With DFT-r2SCAN, we obtain for Sc12GaAl3 (space group P4/mmm) a partial DOS of Sc 3d states at E$_F$ per eV and Sc atom of 0.81, a partial DOS of Ga 4s states at E$_F$ per eV and Ga atom of 0.003, a partial DOS of Ga 4p states at E$_F$ per eV and Ga atom of 0.16 and a partial DOS of Al 3p states at E$_F$ per eV and Al atom of 0.17.

With r2SCAN+U, we obtain for Am$_4$Cr$_3$MgO$_{12}$ (space group P$\bar{1}$) a partial DOS of Cr 3d states at E$_F$ per eV and Cr atom of 0.15, a partial DOS of Am 6d states at E$_F$ per eV and Am atom of 0.029, a partial DOS of Am 5f states at E$_F$ per eV and Am atom of 1.04 and a partial DOS of O 2p states at E$_F$ per eV and O atom of 0.099.

Calculations on Ni$_2$Mg$_3$Y$_4$ (space group P2/m) with DFT-r2SCAN yield a partial DOS of Y 4d states at E$_F$ per eV and Y atom of 0.96 and a partial DOS of Ni 3d states at E$_F$ per eV and Ni atom of 0.26.

Calculations on IrIBr6 (space group C2/m) with r2SCAN+rVV10 yield a partial DOS of Ir 5d states at E$_F$ per eV and Ir atom of 1.15, a partial DOS of I 5p states at E$_F$ per eV and I atom of 0.52 and a partial DOS of Br 4p states at E$_F$ per eV and Br atom of 0.60.

With DFT-r2SCAN, we obtain for FePd2Au2 (space group I4/mmm) a partial DOS of Fe 3d states at E$_F$ per eV and Fe atom of 0.70, a partial DOS of Pd 4d states at E$_F$ per eV and Pd atom of 0.21 and a partial DOS of Au 5d states at E$_F$ per eV and Au atom of 0.089.

Calculations on Ga$_2$RuHf (space group P2$_1$/m) with DFT-r2SCAN yield a partial DOS of Hf 5d states at E$_F$ per eV and Hf atom of 0.57, a partial DOS of Ru 4d states at E$_F$ per eV and Ru atom of 0.80, a partial DOS of Ga 4s states at E$_F$ per eV and Ga atom of 0.025 and a partial DOS of Ga 4p states at E$_F$ per eV and Ga atom of 0.20.

With r2SCAN+rVV10, we obtain for CrGeOS (space group Amm2) a partial DOS of Cr 3d states at E$_F$ per eV and Cr atom of 0.23, a partial DOS of Ge 4s states at E$_F$ per eV and Ge atom of 0.038, a partial DOS of Ge 4p states at E$_F$ per eV and Ge atom of 0.37, a partial DOS of O 2p states at E$_F$ per eV and O atom of 0.084 and a partial DOS of S 3p states at E$_F$ per eV and S atom of 0.094.

Calculations on Tc$_2$PbO$_6$ (space group R$\bar{3}$m) with DFT-r2SCAN yield a partial DOS of Pb 6s states at E$_F$ per eV and Pb atom of 0.003, a partial DOS of Pb 6p states at E$_F$ per eV and Pb atom of 0.051, a partial DOS of Tc 4d states at E$_F$ per eV and Tc atom of 0.52 and a partial DOS of O 2p states at E$_F$ per eV and O atom of 0.10.